DFT results

fluorite-type AuIn₂(111), film thickness 3.8 Å by DFT (PBEsol) (remark: doubtful) → N(E) within ~0.2 eV of EF 0.420 states/eV per atom
MnP-type CrP(100), film thickness 8.0 Å by DFT (r2SCAN) → N(E) within ~0.2 eV of EF 0.625 states/eV per atom, spin polarization ratio near the Fermi energy -9.77 %, maximum spin magnetic moment on a single atom 2.221 μB
MoNaO₂ [R-3m] by DFT (r2SCAN) → N(E) within ~0.2 eV of EF 0.256 states/eV per atom, average Fermi velocity 6.533 10⁵ m/s
ZrSi2 [Fddd], (001) surface, 6.7 Å film by DFT (PBEsol) → N(E) within ~0.2 eV of EF 0.731 states/eV per atom
FeNi(11-20) [P-6m2], film thickness 7.4 Å by DFT (LDA) → N(E) within ~0.2 eV of EF 1.170 states/eV per atom, spin polarization ratio near the Fermi energy -60.60 %, maximum spin magnetic moment on a single atom 2.865 μB
BiInNSc(11-20) [P3m1], film thickness 5.3 Å by revPBE (remark: doubtful: the cells may differ in a second way, such as a distortion that only some of them made, so their differences needn't come from the stated change) → N(E) within ~0.2 eV of EF 0.280 states/eV per atom
GaLi₂Pd(110) [F-43m], film thickness 12.8 Å by DFT (PBE) → N(E) within ~0.2 eV of EF 0.442 states/eV per atom
C₂MoV [R-3m] by DFT (PBEsol) → N(E) within ~0.2 eV of EF 0.543 states/eV per atom, average Fermi velocity 5.295 10⁵ m/s
CoFe(010) [P2₁/m], film thickness 6.0 Å by DFT (PBE) → N(E) within ~0.2 eV of EF 0.927 states/eV per atom, spin polarization ratio near the Fermi energy -67.92 %, maximum spin magnetic moment on a single atom 2.819 μB
ordered Hf₀.₅Ti₀.₅Si(110) [Pmc2₁], film thickness 9.0 Å by DFT (PBEsol) → N(E) within ~0.2 eV of EF 0.750 states/eV per atom
ε-Mn(0001), film thickness 12.0 Å by DFT (LDA) (remark: doubtful) → N(E) within ~0.2 eV of EF 1.067 states/eV per atom
Ge₂PdPt(010) [Pmn2₁], film thickness 5.7 Å by DFT (LDA) → N(E) within ~0.2 eV of EF 0.528 states/eV per atom
Fe₂Si₂Zr(100) [I4/mmm], film thickness 3.8 Å by DFT (LDA) (remark: doubtful) → N(E) within ~0.2 eV of EF 1.293 states/eV per atom
rock-salt SSc(001) [Fm-3m], film thickness 7.7 Å by DFT (PBEsol) → N(E) within ~0.2 eV of EF 0.458 states/eV per atom
CoCuAl2 [Cmmm], (010) surface, 9.8 Å film by DFT (LDA) → N(E) within ~0.2 eV of EF 0.783 states/eV per atom
AgAlCdSc(110) [F-43m], film thickness 4.7 Å by DFT (PBEsol) → N(E) within ~0.2 eV of EF 0.737 states/eV per atom
C₂MoTa(100) [Imm2], film thickness 5.9 Å by vdW-DF2 → N(E) within ~0.2 eV of EF 0.524 states/eV per atom
ZrMo2N3 [Cmc21], (010) surface, 22.5 Å film by BLYP → N(E) within ~0.2 eV of EF 0.377 states/eV per atom
ordered Zr₀.₅Ti₀.₅Si [P2₁/m] by DFT (LDA) → N(E) within ~0.2 eV of EF 0.289 states/eV per atom
CuO(101) [P4₂/mmc], film thickness 7.6 Å by DFT (PBEsol) → N(E) within ~0.2 eV of EF 0.693 states/eV per atom
bcc K(001), film thickness 7.8 Å by AM05 (remark: doubtful) → N(E) within ~0.2 eV of EF 0.919 states/eV per atom
B₂CoFe [I-4m2] by DFT (r2SCAN) → N(E) within ~0.2 eV of EF 0.313 states/eV per atom, spin polarization ratio near the Fermi energy -42.56 %, maximum spin magnetic moment on a single atom 1.852 μB
CoGeRuSi(100) [P2₁], film thickness 13.9 Å by DFT (r2SCAN) → N(E) within ~0.2 eV of EF 0.366 states/eV per atom, spin polarization ratio near the Fermi energy -12.35 %, maximum spin magnetic moment on a single atom 1.001 μB
dhcp Pd(0001), film thickness 4.5 Å by DFT (PBEsol) → N(E) within ~0.2 eV of EF 2.353 states/eV per atom
CoRu₃ [Imm2] by DFT (PBE) → N(E) within ~0.2 eV of EF 1.043 states/eV per atom, average Fermi velocity 3.956 10⁵ m/s, spin polarization ratio near the Fermi energy 4.86 %, maximum spin magnetic moment on a single atom 0.610 μB
Au₂Ti(001) [I4/mmm], film thickness 16.9 Å by DFT (PBEsol) → N(E) within ~0.2 eV of EF 0.975 states/eV per atom, spin polarization ratio near the Fermi energy 8.79 %, maximum spin magnetic moment on a single atom 0.289 μB
TiTaSi4 [F222] by DFT (LDA) → N(E) within ~0.2 eV of EF 0.262 states/eV per atom
W4BO [I-4m2], (100) surface, 8.7 Å film by DFT (PBE) → N(E) within ~0.2 eV of EF 0.518 states/eV per atom
Th2Ag [I4/mcm], (101) surface, 4.5 Å film by DFT (PBEsol) → N(E) within ~0.2 eV of EF 1.301 states/eV per atom
AlMo₃ [Immm] by DFT (PBEsol) → N(E) within ~0.2 eV of EF 0.746 states/eV per atom, average Fermi velocity 3.801 10⁵ m/s
Ge₂LaTi(001) [Cmcm], film thickness 8.3 Å by DFT (PBE) → N(E) within ~0.2 eV of EF 1.055 states/eV per atom
CHfNNb(11-20) [P3m1], film thickness 4.6 Å by DFT (PBE) → N(E) within ~0.2 eV of EF 0.749 states/eV per atom